compound & system & theory & remark & segregation energy from a substitutional site in bulk Ru (negative if bound) [eV] \\
\hline
cobalt at the (10-11)[1-210] symmetric tilt grain boundary in hcp ruthenium & Ru-site substitution, d = 1.9 Å from the GB plane, GB area per solute 0.66 nm² & r2SCAN & this method missed its lab check & -0.10 \\